crystal  symmetry  system  functional  remark  result
cassiterite (SnO2)  -  Cr substitutional on Sn, 1 in 8  PBEsol+U+SOC  -  calculated gap between filled and empty levels 0.759 eV
Cs2SnHgBr6  R-3  neutral Br interstitial, 30-atom cell  hybrid DFT (HSE06)  -  calculated gap between filled and empty levels 0.000 eV
tetragonal CrGa3  P42/mnm  neutral Ga vacancy defect (2-fold site), 32-atom cell  DFT (r2SCAN)  doubtful  calculated gap between filled and empty levels 0.000 eV
monoclinic Zn6S3Se2Te  Cm  neutral Zn vacancy defect (next to 1 S, 1 Se and 2 Te), 36-atom cell  DFT (r2SCAN)  -  calculated gap between filled and empty levels 0.582 eV
pyrite-type PdN2  -  F substitutional on N, 1 in 32  HSEsol  -  calculated gap between filled and empty levels 0.000 eV; net spin moment of the cell 2 μB; largest spin moment on one atom 0.760 μB
tetragonal Sn8GeSi7  P-4  neutral Sn vacancy defect (site 1 of 4), 32-atom cell  SCAN  -  calculated gap between filled and empty levels 0.000 eV
c-Zr3N4  -  Fe substitutional on Zr, 1 in 12  AM05  -  calculated gap between filled and empty levels 0.000 eV
monoclinic In8PAs7  Cm  Sn substitutional on In (site 5 of 8), 1 in 16  DFT (PBEsol)  -  calculated gap between filled and empty levels 0.000 eV
tetragonal FeAlO4  I41md  neutral Al vacancy defect, 36-atom cell  hybrid DFT (HSE06)  not the ground state  calculated gap between filled and empty levels 0.000 eV; net spin moment of the cell 21 μB; largest spin moment on one atom 2.480 μB
W2Mo2STe7  P3m1  Nb substituting for W (next to 6 Te), 1 in 6  optPBE-vdW  -  calculated gap between filled and empty levels 0.000 eV
chalcopyrite ZnSiAs2  -  vanadium substitutional on Si, 1 in 8  DFT (PBEsol)  -  calculated gap between filled and empty levels 0.000 eV
rhombohedral Ag2Cr3TaS8  R-3m  neutral Cr on the Ag site, 28-atom cell  hybrid DFT (HSE06)  -  calculated gap between filled and empty levels 0.181 eV; net spin moment of the cell 23 μB; largest spin moment on one atom 3.902 μB